DFT results

Compound & Case & Method & Remark & ²⁷Al isotropic hyperfine coupling constant [MHz] & Axial part b of the aluminum-27 hyperfine interaction (A∥ = A_iso + 2b) [MHz] \\
\hline
sapphire (aluminum oxide) & Ta interstitial defect, charge 0, spin 1/2, about C1 symmetry, nucleus: Al with 6 O at 1.83 to 2.05 Å, 2.96 Å from the atom with the most spin & DD-PBE0 on HSE06 geometries & the isotropic part lacks core polarization & 18.3 & 0.56 \\
wurtzite aluminum nitride & substitutional Be on the Al site, charge 0, spin 1/2, about C3v symmetry, nucleus: Al with 4 N at 1.89 to 1.90 Å, 2.83 Å from the atom with the most spin & r²SCAN on HSE06 geometries & the isotropic part lacks core polarization & 6.63 & 0.37 \\